Simulation summary

With r2SCAN+rVV10, we obtain for an Ag2F(10-10) [P-3m1]/GaP(110) [F-43m] junction (remark: this method failed a lab check: work of separation) a work per unit area to separate the interface into two free surfaces of 1.75 J/m^2.
With r2SCAN, we obtain for TiSi on Si(111), with segregated Sc an interfacial energy γ of 0.75 J/m^2.
Calculations on SiO2(001) [P41212]/GdTaO4(11-1) [P2/c] with r2SCAN+rVV10 with HSE06 band edges (remark: 4f levels left out) yield a valence band offset (SiO2 relative to GdTaO4) of -0.39 eV and a conduction band offset (SiO2 relative to GdTaO4) of 1.57 eV.
With HSE06 + SOC, we obtain for the In0.6875Ga0.3125As0.0625P0.75Sb0.1875/CdS interface on a (110) InP substrate (remark: this method failed a lab check: barrier for electrons) a conduction band offset (CdS relative to In0.6875Ga0.3125As0.0625P0.75Sb0.1875) of -0.225 eV.
With r2SCAN+rVV10, we obtain for Ag(001)/TaSi2(0001) (C40 type) a reversible work per unit area to separate the interface into two free surfaces of 2.30 J/m^2, a work of adhesion Wad (at most 2γ_metal) of 2.30 J/m^2, a θc of 39 ° and an interface spacing of 2.28 Å.
With HSE06, we obtain for ZnGeP2(110) [I-42d]/Ga2AsP(100) [P-4m2] [zincblende (110)] (remark: not checked against measurements) a valence band offset (ZnGeP2 relative to Ga2AsP) of -0.19 eV and a conduction band offset (ZnGeP2 relative to Ga2AsP) of -0.09 eV.
Calculations on a film of Mn2Au(001) [I4/mmm] on FeBO3(10-14) [R-3c] with r2SCAN+rVV10 with HSE06 band edges (remark: this method failed a lab check: a barrier's change between two metals on one substrate) yield a Schottky barrier to the conduction band of 1.01 eV and a Schottky barrier to the valence band of 2.73 eV.
With dielectric-dependent PBE0, we obtain for a GaN channel with an amorphous Si0.7Zr0.3O2 dielectric (remark: a learned potential made the glass) a computed electronic band gap of the insulating layer of 8.191 eV.
Calculations on InNbO4(010) [P2/c]/AlF3(01-12) [R-3c] with r2SCAN+rVV10 with HSE06 band edges yield a valence band offset (InNbO4 relative to AlF3) of 2.66 eV and a conduction band offset (InNbO4 relative to AlF3) of -3.22 eV.
With r2SCAN with HSE06 band edges, we obtain for Er5Si3 on InGaAs2(001) (remark: this method failed its lab check; 4f levels left out) a Schottky barrier to the conduction band of -0.17 eV and a Schottky barrier to the valence band of 0.69 eV.
With r2SCAN+rVV10, we obtain for a PdCu3(110) [Pm-3m]/GdAlO3(100) [Pnma] junction (remark: this method failed a lab check: work of separation) a work per unit area to separate the interface into two free surfaces of 1.76 J/m^2.
Calculations on a Ge channel with an amorphous Sc2Si2O7 dielectric with r2SCAN with hybrid band edges (remark: a learned potential made the glass; this method failed its lab check) yield an electron barrier height of 3.329 eV and a hole barrier height of 3.513 eV.